Calculated properties

When tetragonal Be1 S3 Se2 Zn4 (space group I-4m2, no. 119) is calculated with DFT-PBEsol, the mass density is 4.498 g/cm³, the average nearest-neighbor distance is 2.300 Å, the unit-cell edge length a is 3.791 Å, the cell length c is 26.96 Å and the average Be-site bond length (4 nearest neighbors) is 2.253 Å.
When orthorhombic Bi2 Ni8 P1 (space group Immm, no. 71) is calculated with DFT-r2SCAN, the mass density is 10.36 g/cm³, the average nearest-neighbor distance is 2.351 Å, the unit-cell edge length a is 3.895 Å, the length of lattice vector b is 6.564 Å, the cell length c is 11.52 Å and the average Bi-site bond length (9 nearest neighbors) is 2.700 Å.
When triclinic Ag2 Al1 In1 S2 Se1 Te1 (space group P1, no. 1) is calculated with DFT-PBEsol, the mass density is 5.195 g/cm³, the average nearest-neighbor distance is 2.416 Å, the unit-cell edge length a is 5.937 Å, the length of lattice vector b is 5.948 Å and the cell length c is 17.48 Å.
When trigonal Fe1 Pt3 Rh2 (space group P3m1, no. 156) is calculated with DFT-PBEsol, the mass density is 16.71 g/cm³, the average nearest-neighbor distance is 2.640 Å, the unit-cell edge length a is 2.710 Å, the cell length c is 13.22 Å and the average Rh-site bond length (12 nearest neighbors) is 2.701 Å.
We ran rev-vdW-DF2 on tetragonal B5 H9 (space group I4mm, no. 107) and found that its mass density is 0.835 g/cm³ and its average nearest-neighbor distance is 1.237 Å. Experiment gives B5 H9 (I4mm) a density of 0.76 g/cm³ (tetragonal, single crystal).
When orthorhombic Cd1 Pb3 Se4 (space group Amm2, no. 38) is calculated with r²SCAN+rVV10, the mass density is 7.929 g/cm³, the average nearest-neighbor distance is 2.806 Å, the unit-cell edge length a is 8.689 Å, the length of lattice vector b is 4.159 Å, the cell length c is 12.17 Å and the average Se-site bond length (5 nearest neighbors) is 2.974 Å.
When tetragonal Cd1 Mg1 Te2 (space group P4/mmm, no. 123) is calculated with DFT-r2SCAN, the mass density is 5.944 g/cm³, the average nearest-neighbor distance is 3.013 Å, the unit-cell edge length a is 4.261 Å, the cell length c is 6.031 Å and the average Te-site bond length (6 nearest neighbors) is 3.014 Å.
We ran DFT-r2SCAN on hexagonal Al3 Hf3 Pt1 Rh2 (space group P-62m, no. 189) and found that its mass density is 11.07 g/cm³, its average nearest-neighbor distance is 2.648 Å, its unit-cell edge length a is 7.094 Å, its cell length c is 3.501 Å and its average Pt-site bond length (6 nearest neighbors) is 2.546 Å.